Calculated properties

crystal  symmetry  system  theory  remark  result
a-InZnO (In:Zn = 1:2)  -  Zn atom (with a share of the trapped electrons; neighbours O at 2.01, 2.04 and 2.04 Å; nearest metal Zn at 2.45 Å; 1.74 Å from the defect) at an O vacancy holding one H (charge -1; as H on metal; the missing O was bonded to 4 Zn; nearest metals Zn at 1.7 Å, Zn at 1.7 Å, Zn at 1.9 Å, Zn at 2.3 Å and Zn at 3.2 Å)  r2SCAN ΔSCF  not checked against measurements; a learned potential made the glass; it may ionize in a larger cell; metals trap two of the electrons, and in HSE06 such forms are almost never as stable as charge +1; without the cell's charged background, about 0.2 eV higher per unit of positive charge  XPS chemical shift ΔEb of the Zn 2p level relative to its mean in the defect-free film -0.04 eV
water-induced Al–As bond scission in aqueous Al(OH)2(H2O)-AsH2 (a molecular model of AlAs)  -  3 further explicit waters, in pure water, hydrolysis  LC-ωPBE-D3(BJ)/SMD//B3LYP-D4  this method missed its lab check; the metal has fewer neighbors than in many solids, so may react far more easily than its film; the metal may hold too few waters; ωB97M-V's barriers on metals are below measured ones  overall free-energy barrier ΔG‡ (25 °C, largest climb from the reactants or any earlier minimum) 44.8 kJ mol⁻¹; lg(k/s⁻¹) per bond from Eyring theory in pure H2O at 25 °C 4.9
w-AlN  -  Pd-for-Al substitution, net spin 3 μB at charge 0 and 2 μB at charge -1  HISS  such barriers missed their lab check, and real ones can be far lower  classical hole trapping barrier from configuration-coordinate potential energy curves, defect charge -1 before capture 2.43 eV; Eb (Marcus), hole capture, q = -1 1.91 eV
a-InZnO (In:Zn = 1:1)  -  In atom (bonded to 5 O and 1 H; to 5 O without the defect; 1.92 Å from the defect) at an O vacancy with one H 4.1 Å away (charge -1; as H on metal; the missing O was bonded to 2 In and 2 Zn; the metals nearest to the vacant site are Zn at 1.6 Å, In at 1.8 Å, In at 2.5 Å, In at 3.1 Å and Zn at 3.3 Å)  HSE06 on r2SCAN geometries  such values missed their lab check, which had only other elements; a learned potential made the glass; metals trap two of the electrons, and in HSE06 such forms are almost never as stable as charge +1  indium-115 quadrupolar coupling C_Q -204 MHz
CH3O on Cp-precovered Rh(111) (1.9 Cp/nm²)  -  1.57 nm² cell  r2SCAN+rVV10//rev-vdW-DF2  the same calculation in rev-vdW-DF2 missed its lab check on clean surfaces; the slab's lower magnetic state isn't used  formation energy referenced to gas-phase CH4, H2O and H2 0.96 eV
amorphous phase of CaMgSi2O6  -  one H2 molecule, at one cell's bottleneck, in a ring of 2 Mg, 3 Si and 5 O atoms, centred 2.01 Å from the nearest atom of the undisturbed glass, closest contact H to O 2.16 Å  transition-state theory on r2SCAN+rVV10  not checked against measurements; a learned potential made the glass; one of the path's saddles is unconfirmed, so the barrier may be too low; uncertain by an order of magnitude or more; a real film may be far more permeable  log10 of that cell's dilute-gas permeability in mol/(m s Pa) at 25 °C -27.8; log10 of that cell's dilute-gas permeability in mol/(m s Pa) at 200 °C -22.3; log10 of that cell's dilute-gas permeability in mol/(m s Pa) at 400 °C -19.4; log10 of that cell's dilute-gas permeability in mol/(m s Pa) at 900 °C -16.5
rutile GeO2  P42/mnm  Hg-for-Ge substitution, charge +1, spin 1/2, about D2h symmetry, nucleus: O with 2 Ge at 1.87 to 1.94 Å and 1 Hg at 2.00 Å, 2.0 Å from the atom with the most spin, mean of 4 alike  PBEsol on HSE06 geometries  -  isotropic hyperfine interaction with the oxygen-17 nucleus -10.7 MHz; electron–nuclear dipolar coupling constant T for ¹⁷O (A∥ = A_iso + 2T) -8.00 MHz; ¹⁷O CQ 10.8 MHz; Voronoi spin population of the atom 0.045 electrons
sulfur adatom on aluminum (111)  -  -  r2SCAN+rVV10  -  adatom–Al bond length (shortest) at the most stable site 2.34 Å; adatom z coordinate at its ground-state site, with the clean surface's topmost atom at z = 0 1.60 Å; abs(ms) of the adatom from Hirshfeld partitioning, lowest-energy adsorption site 0.00 μ_B; E(hcp) − E(fcc) 0.331 eV
nickel adatom on iridium (110)  -  -  r2SCAN+rVV10  this method missed its lab check on metal adatoms; the program warned about an electronic state; the slab's magnetism may be an artefact  adsorption energy relative to the free atom (negative = bound) -4.912 eV
a-GaZnO (Ga:Zn = 5:1)  -  O atom (neighbours Ga at 1.82 Å (which has 4 O), Zn at 1.95 Å (4 O), Ga at 2.01 Å (4 O); 2.88 Å from the defect) at an O vacancy (charge 0; the missing O was bonded to 3 Ga; nearest metals Ga at 1.5 Å, Ga at 1.5 Å, Ga at 2.0 Å, Ga at 3.2 Å and Zn at 3.3 Å), 1 eV broadening, energy scale calibrated to ZnO's measured peak  r2SCAN with a full core hole  not checked against measurements; a learned potential made the glass  O K-edge σ_abs at peak 1 of 2 1.28 Mb; cross section at the 2nd of 2 maxima in the O K-edge NEXAFS 0.66 Mb
a-In–Ga–Zn–O with cation ratio In:Ga:Zn = 3:2:1  -  Ga atom (bonded to 4 O at 1.87 to 1.93 Å), defect-free, quenched sample 4  r²SCAN  such values missed their lab check; a learned potential made the glass  ⁷¹Ga quadrupolar coupling constant C_Q 12.0 MHz; EFG tensor asymmetry 0.19
Zn-segregated Cu(111)/wz-AlN(000-1) coincidence interface, N-terminated  -  one solute atom per 0.72 nm², matched at 13:9 surface cells, rotated by 13.9°, AlN strained by -2.2% and -2.2%  PBEsol  the same calculation in r2SCAN missed its lab check; an idealized interface, with no sites tried inside the AlN; the cell's two interfaces act on each other across the thin layer; the conductor would break within itself first; the fracture surfaces are metastable; includes a transfer of charge that parted faces wouldn't have  Rice-Wang change in work of separation per solute atom, solute on the AlN fracture surface (negative if embrittling) -1.86 eV
hydroxylated monoclinic ZrO2 (-111) facet with 4.5 μ-OH groups per nm²  -  C atom (bonded to 2 H and 2 C; one of 2 alike) of intact adsorbed BuOH, coverage 0.75 per nm²  HSE06 ΔSCF on r2SCAN+rVV10 geometries  not checked against measurements; a bond of the surface opens  core-level C 1s binding-energy shift (relative to C bonded to 2 H and 2 C in gaseous BuOH, a mean over 2 such atoms) -0.48 eV
cubic Sc2O3  -  complex of a Zr-for-Sc substitution and a Zr-for-Sc substitution, charge -2, on the Sc site with 6 O at 2.08 to 2.16 Å  r²SCAN  -  QTAIM charge of a single O atom 3.8 Å away from the defect centre -1.39 e; QTAIM charge of a single O atom 4.1 Å away from the defect centre -1.37 e; QTAIM charge of a single Sc atom 4.4 Å away from the defect centre 2.06 e; QTAIM charge of a single Sc atom 4.5 Å away from the defect centre 2.06 e; QTAIM charge of a single O atom 5.1 Å away from the defect centre -1.38 e
NH2/NH-terminated β-Si3N4(0001) (6.0 NH2/nm², 6.0 NH/nm²)  -  etch step (*N)2(*NH)SiH + HF(g) + H2O(g) → (*N)2(*NH)SiF + H2(g) + H2O(g) (HF replacing H, with H2O as the proton's relay), 1.50 nm² cell  HSE06-D3(BJ)//r2SCAN+rVV10 with a CCSD(T) cluster correction  r2SCAN+rVV10 missed its lab check on barriers; a higher saddle may lie on the way  intrinsic activation barrier (referenced to the adsorbed reactants) 2.46 eV
amorphous Ga2O3  -  O atom (bonded to 3 Ga; 3.38 Å from the defect) at an O vacancy holding two H (charge 0; as two H on metals; the missing O was bonded to 3 Ga; nearest metals Ga at 1.6 Å, Ga at 2.0 Å, Ga at 2.1 Å, Ga at 3.0 Å and Ga at 3.6 Å)  r²SCAN  not checked against measurements; a learned potential made the glass; with the core hole its sign may differ  initial-state O 1s binding energy relative to the average for oxygen in the defect-free film 0.25 eV; initial-state O 1s core-level binding energy shift relative to the same atom in the defect-free structure 0.12 eV
hydroxylated α-Al2O3(0001) surface bearing 15.3 bridging OH per nm²  -  reaction O-H* + AsCl3 → O-AsCl2* + HCl (first ligand exchange), 1.37 nm² cell  RPBE//r2SCAN+rVV10  r2SCAN+rVV10 missed its lab check on barriers  transition-state energy above the adsorbed reactants 0.79 eV; saddle-point energy relative to the reactant asymptote 0.86 eV; activation barrier for the reverse reaction, starting from the adsorbed products 0.41 eV; overall energy barrier including desorption (largest rise from any state to a subsequent one) 0.86 eV
rutile TiO2 codoped with 1 In_Ti and 1 Sb_Ti per 16 f.u.  -  lowest arrangement found, stress-free, space group Fmm2, the ideal rutile cell's axes a ≤ b, single domain at 0 K and fixed strain  LDA  the same calculation in r2SCAN+rVV10 missed its lab check; the rutile cell can't hold a distortion that may lower it; a very soft mode makes the permittivity uncertain along one axis; functionals disagree over twofold along one direction; functionals disagree on whether it's polar; the cell is polar, so this may be a frozen ferroelectric's response; undoped rutile TiO2 comes out much too soft  mean zero-frequency dielectric permittivity ε(0) 790; static εr (E ∥ a) 990; static relative permittivity along the b axis 990; c-axis static κ 402
a-In–Ga–Zn–O with cation ratio In:Ga:Zn = 1:1:2  -  O atom (neighbours Ga at 1.83 Å (which has 4 O), Ga at 1.85 Å (4 O), Zn at 2.14 Å (4 O); 3.19 Å from the defect) at an O vacancy (charge 0; the missing O was bonded to 1 In and 2 Zn; nearest metals Zn at 1.9 Å, Zn at 2.0 Å, Ga at 2.7 Å, In at 2.7 Å and Zn at 3.5 Å), 1 eV broadening, energy scale calibrated to ZnO's measured peak  LAK with a full core hole on r2SCAN geometries  such values missed their lab check; a learned potential made the glass  oxygen K-edge photoabsorption onset (defined by σ reaching 0.25 Mb) 532.12 eV; center of mass of the O K-edge XAS spectrum between 528 and 548 eV 538.49 eV; 1st peak energy in O K-XANES (of 3 peaks) 534.6 eV; O K-edge NEXAFS peak energy (2nd peak out of 3) 539.2 eV; O K-edge absorption peak energy (3rd of 3 peaks) 542.7 eV
reaction RuO(cymene)* → RuO* + cymene* on Ru(10-15)  -  cymene: p-cymene  harmonic transition-state theory on optB88-vdW//rev-vdW-DF2  the same calculation in rev-vdW-DF2 missed its lab check on barriers  lg(k_rev/s⁻¹) at 300 °C, site-normalised, unit coverages 8.2
diamond (C)  -  substitutional Re dopant, charge +1, 2 unpaired electrons  r²SCAN  -  d_Re–C (4 nearest C) 1.85 Å; spring constant along the Re–C axis for each of the 4 nearest C atoms 35.8 eV/Å²
subsurface nitrogen occupying an interstitial position in Cu(100)  -  the most weakly bound atom of an adsorbed layer of 5.1 N atoms/nm² (3 per cell), with the others left on the surface, most stable site 2.15 to 4.3 Å deep  BEEF-vdW on rescaled rev-vdW-DF2 geometries  the same calculation in rev-vdW-DF2 missed its lab check on pure metals; reference state: metastable, as a structure with two adatoms bonded lies lower  energy with respect to surface-adsorbed N 1.06 eV
Si vacancy near the interface of SiO2 on the (11-20) face of 4H-SiC  -  3.8 Å into the 4H-SiC from interface 1, at a site bonded to 4 C, Fermi level at the VBM of 4H-SiC, against Si  HSE06  one site in one model; the defect moves or rebonds away from this site; not checked against measurements  formation energy, charge state +2 4.07 eV; formation energy, charge state +1 5.21 eV; formation energy, charge state 0 7.24 eV
amorphous SiO2 with an OH coverage of 4.1 nm⁻²  -  etch step (*O)2SiF2 + HF(g) → (*O)SiF3 + *OH (HF breaking the Si-O back bond), at a site where one Si atom starts bonded to F at 1.58, F at 1.58, O at 1.59, O at 1.61 Å, 1.45 nm² cell  RPBE//r2SCAN+rVV10  not checked against measurements; one patch of a glass that a learned potential made; one site of one small amorphous model; the surface is metastable, as it has a lower form  E_ads before reaction (negative = bound) -0.33 eV
interstitial H in amorphous In-Ga-Zn oxide (In:Ga:Zn = 5:1:3)  -  168-atom sample no. 5  HISS + transition-state theory with r2SCAN prefactors  a learned potential made the glass; the activation energy is too high, to judge by measurements  log10 of the frequency factor D0 for diffusion in cm²/s, charge +1, 100–400 °C 0.2
2H-WSe2  -  complex of a Nb-for-W substitution and the Se vacancy, 2H polytype, at the measured lattice, charge -1, atom: Se with 2 W at 2.50 Å and 1 Nb at 2.54 Å, 2.5 Å from the defect  HSE06 ΔSCF on r2SCAN geometries  such values missed their lab check, which had only other elements  Se 3d core-level shift relative to the perfect crystal -0.73 eV
H-terminated 4H-SiC(11-20)  -  neutral S atom on C's site, 1.07 nm² cell  HSE06-D3(BJ)//r2SCAN+rVV10  r2SCAN+rVV10 missed its lab check; the dopant has lost some of that site's bonds  segregation energy to the outermost atomic layer referenced to the fifth, negative if favourable -1.53 eV; segregation energy from the fifth atomic layer to the top atomic layer, with that site's H gone to the gas as ½ H2 (negative if favourable) -2.26 eV
bare w-ZnO(10-10)  -  F atom (in F5W; bonded to W; F-W 1.87 Å) of the adsorbed product of the step WF6 → WF5* + F*, coverage 0.75 per nm²  r2SCAN ΔSCF on r2SCAN+rVV10 geometries  not checked against measurements; the product may have lower forms; less sure, as electrons probably drifted into a level that the hole pulls down  F 1s binding energy shift relative to F bonded to W in gas-phase WF6 -3.17 eV; final-state contribution to the F 1s core-level shift relative to F bonded to W in gas-phase WF6 -1.58 eV
zinc-blende InP  F-43m  complex of an O-for-P substitution and a Si-for-In substitution, charge +1, spin 1/2, about Cs symmetry, nucleus: P with 4 In at 2.54 to 2.57 Å, 2.54 Å from the atom with the most spin, mean of 2 alike  PBEsol on HSE06 geometries  this charge is never the stable one; the isotropic part lacks core polarization; in a test radical the isotropic part was over 25% off the all-electron value  isotropic hfcc a(³¹P) 55.7 MHz; b(³¹P) (A∥ = a + 2b) 14.5 MHz
La-doped HfO2/SiO2 gate stack on Si(001)  -  Si atom (bonded to 1 F at 1.60 Å, 1 O at 1.64 Å and 2 Si at 2.33 Å; bonded to the added F; 0.6 Å into the Si from the Si/SiO2 interface at the channel's upper face) at a Si dangling bond (backed by two Si and one O) with added F (charge 0; 0.1 Å into the amorphous SiO2 from the Si/SiO2 interface at the channel's upper face) in a stack  HSE06 ΔSCF  atoms' shifts narrowly missed their lab check; one small model of the interface; the frozen core made Si's shifts 12% too large in test molecules  Si 2p core-level shift relative to the mean binding energy inside defect-free Si 1.98 eV
Os-Al compound Os2Al3  I4/mmm  unsupported nanowire of diameter 0.44 nm with its axis along [110], made, 5 atoms per repeat, as Al3Os2, 300 K, current along the wire  r²SCAN  not checked against measurements; partly reconstructed from the ideal cut; magnetic here, unlike the bulk, perhaps spuriously  ballistic conductance 0.979 G₀; specific ballistic conductance Gb/A 0.488 ×10¹⁵ S/m²; area-normalized ballistic conductance relative to bulk 0.874; conductivity normalised by its bulk value at the same constant τ 0.945; G↑/(G↑ + G↓) in the ballistic limit (↑ = majority spin) 96 %
o-HfO2  Pca21  complex of a C-for-O substitution and the O vacancy, charge -4, at a 3-fold site of O, C1 symmetry  r²SCAN  -  mean separation of the defect's carbon atom from 3 neighbouring hafnium atoms 2.081 Å; total spin moment m_spin 0 μ_B